Calculated properties

V₈N (No. 136) (r2SCAN structure) was studied in PBEsol + Boltzmann transport with a constant mean free path (remark: the same calculation in r2SCAN missed its lab check; so anisotropic that a polycrystal's value can lie far from the mean), where its ordinary weak-field Hall coefficient at 295 K (negative if electron-like) (field along a) equals 1.54 ×10⁻¹⁰ m³/C, its ordinary weak-field Hall coefficient at 295 K (negative if electron-like) (field along c) equals 2.78 ×10⁻¹⁰ m³/C and its ordinary weak-field Hall coefficient at 295 K (negative if electron-like) (averaged over directions) equals 1.95 ×10⁻¹⁰ m³/C. Within r2SCAN + Boltzmann transport with a constant mean free path, BaPd₂P₂ (No. 123) (r2SCAN structure) (remark: this method missed its lab check; so anisotropic that a polycrystal's value can lie far from the mean) is found to have an ordinary weak-field Hall coefficient at 295 K (negative if electron-like) (field along a) of 3.31 ×10⁻¹⁰ m³/C, an ordinary weak-field Hall coefficient at 295 K (negative if electron-like) (field along c) of -1.32 ×10⁻¹⁰ m³/C and an ordinary weak-field Hall coefficient at 295 K (negative if electron-like) (averaged over directions) of 1.77 ×10⁻¹⁰ m³/C. Within PBEsol + Boltzmann transport with a constant relaxation time, Nb₇B₆C₃ (No. 65) (r2SCAN structure, axes a < c < b) (remark: the same calculation in r2SCAN missed its lab check on Hall coefficients for a constant mean free path; so anisotropic that a polycrystal's value can lie far from the mean) is found to have an ordinary weak-field Hall coefficient at 295 K (negative if electron-like) (field along a) of -9.22 ×10⁻¹⁰ m³/C, an ordinary weak-field Hall coefficient at 295 K (negative if electron-like) (field along b) of -8.24 ×10⁻¹⁰ m³/C, an ordinary weak-field Hall coefficient at 295 K (negative if electron-like) (field along c) of -5.70 ×10⁻¹⁰ m³/C and an ordinary weak-field Hall coefficient at 295 K (negative if electron-like) (averaged over directions) of -7.72 ×10⁻¹⁰ m³/C. Rh3P2 (P-4m2) (r2SCAN structure) was studied in LAK + Boltzmann transport with a constant mean free path (remark: the same calculation in r2SCAN missed its lab check; the lattice has imaginary phonons at 295 K in one or more functionals), where its ordinary weak-field Hall coefficient at 295 K (negative if electron-like) (field along a) equals 1.36 ×10⁻¹⁰ m³/C, its ordinary weak-field Hall coefficient at 295 K (negative if electron-like) (field along c) equals -0.386 ×10⁻¹⁰ m³/C and its ordinary weak-field Hall coefficient at 295 K (negative if electron-like) (averaged over directions) equals 0.775 ×10⁻¹⁰ m³/C. PdGa₅ (No. 140) (r2SCAN structure) was studied in r2SCAN + SOC + Boltzmann transport with a constant mean free path (remark: the same calculation in r2SCAN missed its lab check; so anisotropic that a polycrystal's value can lie far from the mean), where its ordinary weak-field Hall coefficient at 295 K (negative if electron-like) (field along a) equals 2.93 ×10⁻¹⁰ m³/C, its ordinary weak-field Hall coefficient at 295 K (negative if electron-like) (field along c) equals 1.78 ×10⁻¹⁰ m³/C and its ordinary weak-field Hall coefficient at 295 K (negative if electron-like) (averaged over directions) equals 2.55 ×10⁻¹⁰ m³/C. Within HSE06 + Boltzmann transport with a constant mean free path, rock-salt SnP (No. 225) (r2SCAN structure) (remark: the same calculation in r2SCAN missed its lab check) is found to have an ordinary weak-field Hall coefficient at 295 K (negative if electron-like) of -2.37 ×10⁻¹⁰ m³/C. Pd2Tl (Pnma) (r2SCAN structure, axes b < a < c) was studied in HSE06 + Boltzmann transport with a constant relaxation time (remark: the same calculation in r2SCAN missed its lab check on Hall coefficients for a constant mean free path; so anisotropic that a polycrystal's value can lie far from the mean), where its ordinary weak-field Hall coefficient at 295 K (negative if electron-like) (field along a) equals 0.262 ×10⁻¹⁰ m³/C, its ordinary weak-field Hall coefficient at 295 K (negative if electron-like) (field along b) equals -1.94 ×10⁻¹⁰ m³/C, its ordinary weak-field Hall coefficient at 295 K (negative if electron-like) (field along c) equals 2.99 ×10⁻¹⁰ m³/C and its ordinary weak-field Hall coefficient at 295 K (negative if electron-like) (averaged over directions) equals 0.437 ×10⁻¹⁰ m³/C. Within HSE06 + Boltzmann transport with a constant relaxation time, Zr₂PdSb₃ (No. 115) (r2SCAN structure) (remark: the same calculation in r2SCAN missed its lab check on Hall coefficients for a constant mean free path; a component's sign depends on the scattering that is assumed; so anisotropic that a polycrystal's value can lie far from the mean) is found to have an ordinary weak-field Hall coefficient at 295 K (negative if electron-like) (field along a) of 8.22 ×10⁻¹⁰ m³/C, an ordinary weak-field Hall coefficient at 295 K (negative if electron-like) (field along c) of -0.330 ×10⁻¹⁰ m³/C and an ordinary weak-field Hall coefficient at 295 K (negative if electron-like) (averaged over directions) of 5.37 ×10⁻¹⁰ m³/C. Within r2SCAN + SOC + Boltzmann transport with a constant relaxation time, half-Heusler LiInSn (r2SCAN structure) (remark: the same calculation in r2SCAN missed its lab check on Hall coefficients for a constant mean free path; its Fermi surface is small, so slight doping could change this greatly) is found to have an ordinary weak-field Hall coefficient at 295 K (negative if electron-like) of -227 ×10⁻¹⁰ m³/C. CaNiGe₂ (No. 63) (r2SCAN structure, axes c < a < b) was studied in PBEsol + Boltzmann transport with a constant mean free path (remark: the same calculation in r2SCAN missed its lab check; a component's sign depends on the scattering that is assumed), where its ordinary weak-field Hall coefficient at 295 K (negative if electron-like) (field along a) equals 2.48 ×10⁻¹⁰ m³/C, its ordinary weak-field Hall coefficient at 295 K (negative if electron-like) (field along b) equals -0.584 ×10⁻¹⁰ m³/C, its ordinary weak-field Hall coefficient at 295 K (negative if electron-like) (field along c) equals 2.28 ×10⁻¹⁰ m³/C and its ordinary weak-field Hall coefficient at 295 K (negative if electron-like) (averaged over directions) equals 1.39 ×10⁻¹⁰ m³/C. B20 RhSi (r2SCAN structure) was studied in PBEsol + Boltzmann transport with a constant mean free path (remark: the same calculation in r2SCAN missed its lab check; the mean Hall coefficient's sign depends on the scattering that is assumed), where its ordinary weak-field Hall coefficient at 295 K (negative if electron-like) equals 3.94 ×10⁻¹⁰ m³/C. Within r2SCAN + SOC + Boltzmann transport with a constant relaxation time, C54 TiGe2 (Fddd) (r2SCAN structure, axes a < b < c) (remark: the same calculation in r2SCAN missed its lab check on Hall coefficients for a constant mean free path; the mean Hall coefficient's sign depends on the scattering that is assumed) is found to have an ordinary weak-field Hall coefficient at 295 K (negative if electron-like) (field along a) of -0.848 ×10⁻¹⁰ m³/C, an ordinary weak-field Hall coefficient at 295 K (negative if electron-like) (field along b) of -1.27 ×10⁻¹⁰ m³/C, an ordinary weak-field Hall coefficient at 295 K (negative if electron-like) (field along c) of -1.26 ×10⁻¹⁰ m³/C and an ordinary weak-field Hall coefficient at 295 K (negative if electron-like) (averaged over directions) of -1.13 ×10⁻¹⁰ m³/C. Within RPBE + Boltzmann transport with electron-phonon scattering, rock-salt YSb (No. 225) (remark: the same calculation in r2SCAN missed its lab check on Hall coefficients for a constant mean free path; without dispersion, so weakly bound layers or chains may lie too far apart) is found to have an ordinary weak-field Hall coefficient at 295 K (negative if electron-like) of 5.20 ×10⁻¹⁰ m³/C and a phonon-limited Hall mobility at 295 K of 22 cm²/(V s). YAuSn (No. 186) (r2SCAN structure) was studied in LAK + Boltzmann transport with a constant relaxation time (remark: the same calculation in r2SCAN missed its lab check on Hall coefficients for a constant mean free path; the mean Hall coefficient's sign depends on the scattering that is assumed), where its ordinary weak-field Hall coefficient at 295 K (negative if electron-like) (field along a) equals 149 ×10⁻¹⁰ m³/C, its ordinary weak-field Hall coefficient at 295 K (negative if electron-like) (field along c) equals 225 ×10⁻¹⁰ m³/C and its ordinary weak-field Hall coefficient at 295 K (negative if electron-like) (averaged over directions) equals 174 ×10⁻¹⁰ m³/C. Within HSE06 + Boltzmann transport with a constant relaxation time, YRe₂ (No. 194) (r2SCAN structure) (remark: the same calculation in r2SCAN missed its lab check on Hall coefficients for a constant mean free path; the mean Hall coefficient's sign depends on the scattering that is assumed) is found to have an ordinary weak-field Hall coefficient at 295 K (negative if electron-like) (field along a) of -0.813 ×10⁻¹⁰ m³/C, an ordinary weak-field Hall coefficient at 295 K (negative if electron-like) (field along c) of 6.73 ×10⁻¹⁰ m³/C and an ordinary weak-field Hall coefficient at 295 K (negative if electron-like) (averaged over directions) of 1.70 ×10⁻¹⁰ m³/C. Within PBEsol + Boltzmann transport with a constant relaxation time, ZrIn2 (I41/amd) (r2SCAN structure) (remark: the same calculation in r2SCAN missed its lab check on Hall coefficients for a constant mean free path; a component's sign depends on the scattering that is assumed) is found to have an ordinary weak-field Hall coefficient at 295 K (negative if electron-like) (field along a) of 2.31 ×10⁻¹⁰ m³/C, an ordinary weak-field Hall coefficient at 295 K (negative if electron-like) (field along c) of -1.37 ×10⁻¹⁰ m³/C and an ordinary weak-field Hall coefficient at 295 K (negative if electron-like) (averaged over directions) of 1.08 ×10⁻¹⁰ m³/C. YMoC₂ (No. 62) (r2SCAN structure, axes b < a < c) was studied in LAK + Boltzmann transport with a constant relaxation time (remark: the same calculation in r2SCAN missed its lab check on Hall coefficients for a constant mean free path; the mean Hall coefficient's sign depends on the scattering that is assumed), where its ordinary weak-field Hall coefficient at 295 K (negative if electron-like) (field along a) equals 4.17 ×10⁻¹⁰ m³/C, its ordinary weak-field Hall coefficient at 295 K (negative if electron-like) (field along b) equals -2.79 ×10⁻¹⁰ m³/C, its ordinary weak-field Hall coefficient at 295 K (negative if electron-like) (field along c) equals 6.54 ×10⁻¹⁰ m³/C and its ordinary weak-field Hall coefficient at 295 K (negative if electron-like) (averaged over directions) equals 2.64 ×10⁻¹⁰ m³/C. Within LAK + Boltzmann transport with a constant mean free path, Mo₅As₄ (No. 87) (r2SCAN structure) (remark: the same calculation in r2SCAN missed its lab check; a component's sign depends on the scattering that is assumed; so anisotropic that a polycrystal's value can lie far from the mean) is found to have an ordinary weak-field Hall coefficient at 295 K (negative if electron-like) (field along a) of -3.03 ×10⁻¹⁰ m³/C, an ordinary weak-field Hall coefficient at 295 K (negative if electron-like) (field along c) of 5.39 ×10⁻¹⁰ m³/C and an ordinary weak-field Hall coefficient at 295 K (negative if electron-like) (averaged over directions) of -0.219 ×10⁻¹⁰ m³/C. Within HSE06 + Boltzmann transport with a constant mean free path, L12 LaTl3 (Pm-3m) (r2SCAN structure) (remark: the same calculation in r2SCAN missed its lab check; the mean Hall coefficient's sign depends on the scattering that is assumed) is found to have an ordinary weak-field Hall coefficient at 295 K (negative if electron-like) of 1.62 ×10⁻¹⁰ m³/C. BaAs₃ (No. 12) (r2SCAN structure, axes c < b < a) was studied in r2SCAN + Boltzmann transport with a constant mean free path (remark: this method missed its lab check; without dispersion, so weakly bound layers or chains may lie too far apart; its Fermi surface is small, so slight doping could change this greatly; it has a gap, or nearly one, in some functional, so may be no metal; so anisotropic that a polycrystal's value can lie far from the mean), where its ordinary weak-field Hall coefficient at 295 K (negative if electron-like) (averaged over directions) equals -320 ×10⁻¹⁰ m³/C. Ni4B3 (C2/c) (r2SCAN structure, axes b < a < c) was studied in HSE06 + Boltzmann transport with a constant mean free path (remark: the same calculation in r2SCAN missed its lab check; a component's sign depends on the scattering that is assumed), where its ordinary weak-field Hall coefficient at 295 K (negative if electron-like) (averaged over directions) equals 1.18 ×10⁻¹⁰ m³/C. Within r2SCAN + SOC + Boltzmann transport with a constant relaxation time, Mo₃B₂ (No. 127) (r2SCAN structure) (remark: the same calculation in r2SCAN missed its lab check on Hall coefficients for a constant mean free path) is found to have an ordinary weak-field Hall coefficient at 295 K (negative if electron-like) (field along a) of -1.31 ×10⁻¹⁰ m³/C, an ordinary weak-field Hall coefficient at 295 K (negative if electron-like) (field along c) of -2.38 ×10⁻¹⁰ m³/C and an ordinary weak-field Hall coefficient at 295 K (negative if electron-like) (averaged over directions) of -1.66 ×10⁻¹⁰ m³/C. Within LAK + Boltzmann transport with a constant relaxation time, Ti₅Al₂C₃ (No. 166) (r2SCAN structure) (remark: the same calculation in r2SCAN missed its lab check on Hall coefficients for a constant mean free path; so anisotropic that a polycrystal's value can lie far from the mean) is found to have an ordinary weak-field Hall coefficient at 295 K (negative if electron-like) (field along a) of -5.88 ×10⁻¹⁰ m³/C, an ordinary weak-field Hall coefficient at 295 K (negative if electron-like) (field along c) of 1.64 ×10⁻¹⁰ m³/C and an ordinary weak-field Hall coefficient at 295 K (negative if electron-like) (averaged over directions) of -3.38 ×10⁻¹⁰ m³/C. Within r2SCAN + SOC + Boltzmann transport with a constant relaxation time, SrNiSn₃ (No. 107) (r2SCAN structure) (remark: the same calculation in r2SCAN missed its lab check on Hall coefficients for a constant mean free path; a component's sign depends on the scattering that is assumed) is found to have an ordinary weak-field Hall coefficient at 295 K (negative if electron-like) (field along a) of 4.40 ×10⁻¹⁰ m³/C, an ordinary weak-field Hall coefficient at 295 K (negative if electron-like) (field along c) of 4.73 ×10⁻¹⁰ m³/C and an ordinary weak-field Hall coefficient at 295 K (negative if electron-like) (averaged over directions) of 4.51 ×10⁻¹⁰ m³/C. B32 LiIn (r2SCAN structure) was studied in LAK + Boltzmann transport with a constant relaxation time (remark: the same calculation in r2SCAN missed its lab check on Hall coefficients for a constant mean free path; the lattice has imaginary phonons at 295 K in one or more functionals; the mean Hall coefficient's sign depends on the scattering that is assumed), where its ordinary weak-field Hall coefficient at 295 K (negative if electron-like) equals 38.5 ×10⁻¹⁰ m³/C. Li₁₃Sn₅ (No. 164) (r2SCAN structure) was studied in PBEsol + Boltzmann transport with a constant relaxation time (remark: the same calculation in r2SCAN missed its lab check on Hall coefficients for a constant mean free path; so anisotropic that a polycrystal's value can lie far from the mean), where its ordinary weak-field Hall coefficient at 295 K (negative if electron-like) (field along a) equals 3.92 ×10⁻¹⁰ m³/C, its ordinary weak-field Hall coefficient at 295 K (negative if electron-like) (field along c) equals 2.65 ×10⁻¹⁰ m³/C and its ordinary weak-field Hall coefficient at 295 K (negative if electron-like) (averaged over directions) equals 3.50 ×10⁻¹⁰ m³/C. AuGa (Pnma) (r2SCAN structure, axes b < a < c) was studied in HSE06 + Boltzmann transport with a constant mean free path (remark: the same calculation in r2SCAN missed its lab check; so anisotropic that a polycrystal's value can lie far from the mean), where its ordinary weak-field Hall coefficient at 295 K (negative if electron-like) (field along a) equals 0.301 ×10⁻¹⁰ m³/C, its ordinary weak-field Hall coefficient at 295 K (negative if electron-like) (field along b) equals -1.45 ×10⁻¹⁰ m³/C, its ordinary weak-field Hall coefficient at 295 K (negative if electron-like) (field along c) equals -0.363 ×10⁻¹⁰ m³/C and its ordinary weak-field Hall coefficient at 295 K (negative if electron-like) (averaged over directions) equals -0.504 ×10⁻¹⁰ m³/C. Ir₂P (No. 225) (r2SCAN structure) was studied in PBEsol + Boltzmann transport with a constant relaxation time (remark: the same calculation in r2SCAN missed its lab check on Hall coefficients for a constant mean free path; the lattice has imaginary phonons at 295 K in one or more functionals), where its ordinary weak-field Hall coefficient at 295 K (negative if electron-like) equals 1.55 ×10⁻¹⁰ m³/C. Within r2SCAN + SOC + Boltzmann transport with a constant relaxation time, Sc₃RuC₄ (No. 12) (r2SCAN structure, axes b < c < a) (remark: the same calculation in r2SCAN missed its lab check on Hall coefficients for a constant mean free path; the mean Hall coefficient's sign depends on the scattering that is assumed; so anisotropic that a polycrystal's value can lie far from the mean) is found to have an ordinary weak-field Hall coefficient at 295 K (negative if electron-like) (averaged over directions) of 6.44 ×10⁻¹⁰ m³/C. Ta2Si (I4/mcm) (r2SCAN structure) was studied in r2SCAN + Boltzmann transport with a constant mean free path (remark: this method missed its lab check; the bands' parts of the mean Hall coefficient nearly cancel, so unequal scattering could change even its sign), where its ordinary weak-field Hall coefficient at 295 K (negative if electron-like) (field along a) equals -0.904 ×10⁻¹⁰ m³/C, its ordinary weak-field Hall coefficient at 295 K (negative if electron-like) (field along c) equals -6.27 ×10⁻¹⁰ m³/C and its ordinary weak-field Hall coefficient at 295 K (negative if electron-like) (averaged over directions) equals -2.69 ×10⁻¹⁰ m³/C. CaGe (No. 63) (r2SCAN structure, axes c < a < b) was studied in r2SCAN + SOC + Boltzmann transport with a constant mean free path (remark: the same calculation in r2SCAN missed its lab check; the mean Hall coefficient's sign depends on the scattering that is assumed; so anisotropic that a polycrystal's value can lie far from the mean), where its ordinary weak-field Hall coefficient at 295 K (negative if electron-like) (field along a) equals -11.9 ×10⁻¹⁰ m³/C, its ordinary weak-field Hall coefficient at 295 K (negative if electron-like) (field along b) equals 5.54 ×10⁻¹⁰ m³/C, its ordinary weak-field Hall coefficient at 295 K (negative if electron-like) (field along c) equals -3.19 ×10⁻¹⁰ m³/C and its ordinary weak-field Hall coefficient at 295 K (negative if electron-like) (averaged over directions) equals -3.20 ×10⁻¹⁰ m³/C. D022 Al₃Ta (r2SCAN structure) was studied in PBEsol + Boltzmann transport with a constant relaxation time (remark: the same calculation in r2SCAN missed its lab check on Hall coefficients for a constant mean free path; the mean Hall coefficient's sign depends on the scattering that is assumed), where its ordinary weak-field Hall coefficient at 295 K (negative if electron-like) (field along a) equals -46.5 ×10⁻¹⁰ m³/C, its ordinary weak-field Hall coefficient at 295 K (negative if electron-like) (field along c) equals 30.8 ×10⁻¹⁰ m³/C and its ordinary weak-field Hall coefficient at 295 K (negative if electron-like) (averaged over directions) equals -20.7 ×10⁻¹⁰ m³/C.